r²SCAN+rVV10 predicts that the reaction C8H20NSi* → CH2* + C7H18NSi* at a full inhibitor layer of butyl(dimethylamino)dimethylsilane (bound by SiMe2(nBu)(NMe2) → SiC8H20N* + ½ H2; 1.3 per nm²) on clean (111) facet of Cu (1.48 nm² cell) (remark: an unconfirmed saddle; other bonds change too; the saddle may be that of another motion) has a transition-state Bader charge of the reacting Cu atom of 0.03 e, a transition-state Bader charge of the reacting Si atom of 2.25 e, a transition-state Bader charge of the reacting C atom of -0.60 e and a transition-state Bader charge of the reacting N atom of -1.47 e.